the gas-phase reaction ZnI2 + NH3 → ZnI(NH2) + HI / ωB97M-V//PBE0-D3(BJ) (remark: not checked against measurements) / ΔrH(298 K): 128.4 kJ/mol / ΔG$_r$ at 298 K and 1 bar: 123 kJ/mol / ΔG$_r$ at 500 K and 1 bar: 117 kJ/mol / ΔG$_r$ at 700 K and 1 bar: 111 kJ/mol
clean Cu(100) single-crystal surface, ordered monolayer of the carboxylic acid C13H26O2 (R-COOH → RCOO* + ½ H2, R = dodecyl), 2-molecule cell, 4.51 molecules/nm² / r2SCAN+rVV10 on rev-vdW-DF2 geometries (remark: this kind of calculation missed its lab check; such changes were mostly too negative) / work function change upon coating: -0.82 eV
sapphire (alumina), C$_{\mathrm{Al}}$–C$_{\mathrm{Al}}$, lowest-energy configuration for each charge state / HSEsol (remark: not checked against measurements) / relaxation volume in charge state +3 with the Fermi level at the valence band maximum: 4.6 Å3 / ΔV$_{rel}$ (q = +3, E$_F$ = E$_C$): 28.4 Å3
a-SiO$_2$ slab with 4.1 surface OH per nm², reaction toluidine → C7H8N* + H* (by N-H scission, opening one of the surface's Si-O bonds; toluidine = p-toluidine), lateral cell area 1.45 nm², under 10 Pa of gas / transition-state theory on r2SCAN+rVV10 (remark: this method missed its lab check on sticking probabilities; one patch of a glass that a learned potential made; the slab has a lower form; with estimated vibrations) / lg(A/s⁻¹) for the forward reaction of the adsorbed reactant, T = 250 °C: 12.2 / log10 of the rate constant from the adsorbed state in s⁻¹ at 250 °C: -1.0